compound & space group & system & method & long-wave refractive index by independent particles on HSE06's bands & long-wave birefringence by independent particles on HSE06's bands & lab value \\
\hline
ScNbO4 & I-4m2 & wavelength: 193 & HSE06 with independent particles, at long wavelengths & 2.04 & 0.004 & - \\
F6 Mo1 Tl3 & R-3 & wavelength: 193 & HSE06 with independent particles, at long wavelengths & 1.80 & 0.070 & - \\
As2 Co1 Fe2 P4 & P-1 & wavelength: 248 & HSE06 with independent particles, at long wavelengths & 3.90 & 0.028 & - \\
rock-salt ZnS & Fm-3m & wavelength: 193 & HSE06 with independent particles, at long wavelengths & 2.75 & 0.000 & ZnS (sphalerite, F-43m): refractive index 2.37 (at 589 nm); ZnS (wurtzite, P63mc): size of the birefringence 0.02 \\